crystal  system  theory  remark  result
Se-doped InAs (F-43m, 2.8×10²⁰ cm⁻³, 1.56% of As sites substituted)  periodic dopant array, charge state q = 0, cell fixed to the undoped r2SCAN+rVV10 lattice, no SOC  r2SCAN  not checked against measurements  ratio of free-electron concentration to dopant concentration 1
α-cristobalite SiO2(101) with 4.9 single silanols per nm²  N atom (in C8H21HfN2O; bonded to 2 C and Hf; one of 2 alike) of the adsorbed product of the step O-Hf(NEt2)3* + H2O → O-Hf(NEt2)2(OH)* + HNEt2 (earlier: Hf(NEt2)4 binds at O-H and loses NEt2 as HNEt2), coverage 0.61 per nm²  HSE06 ΔSCF on r²SCAN+rVV10 geometries  not checked against measurements; the product may have lower forms  core-level N 1s binding-energy shift (relative to N bonded to 2 C and Hf in gaseous Hf(NEt2)4) 0.09 eV
Mo-terminated A15 Mo3Si(001) / 2.8 O atoms per nm² / Mo2Si-terminated A15 Mo3Si(001) junction  written bottom/top, parallel close-packed rows  r2SCAN  this method missed its lab check; an idealized interface  work of separation at the weakest cut 3.77 J/m²
Br in place of one Co atom in the top plane of the Co/Si-terminated CoSi2(110) surface  Br relaxes off the site  rev-vdW-DF2  this method missed its lab check on pure metals  substitution energy with Br referenced to HBr(g) − ½ H2(g) and Co to ferromagnetic bulk Co -0.06 eV; ΔE_seg (this site minus the equivalent site at 3.8 Å depth) -4.10 eV